{"formula": "Sc3Ir3Ge2B", "sg": "P-62m", "xc": "linear response in r2SCAN", "λ_ep (r2SCAN)": 0.53}
{"formula": "monoclinic TiMo5", "sg": "C2/m, #12", "xc": "r2SCAN+D4, for the best-conducting or the mean polarisation", "remark": "above a zero of ε1 at 2.05 eV that is too damped to count", "lowest plasmon energy for the most conductive or the average polarisation [eV]": 11.20}
{"formula": "BeCdGe2As4", "sg": "I-42m", "xc": "HSE06 hybrid DFT", "remark": "k-mesh untested", "300 K lattice thermal conductivity (LTC) along a from the Peierls–Boltzmann equation using HSE06 [W/m·K]": 19.22, "lattice thermal conductivity along the b axis at 300 K from the Boltzmann transport equation with HSE06 [W/m·K]": 19.22, "c-axis lattice thermal conductivity at 300 K from the Boltzmann transport equation with HSE06 [W/m·K]": 13.53, "isotopically pure mean κ_L at 300 K (HSE06, BTE) [W/m·K]": 18.00, "lattice thermal conductivity (LTC) along the highest-LTC direction, HSE06-BTE, 300 K [W/m·K]": 19.22}
{"formula": "cubic HgTe", "sg": "F-43m, #216", "xc": "r2SCAN meta-GGA", "heat of formation [eV/atom]": -0.20, "experimental value": "formation enthalpy = -33.89 kJ/mol"}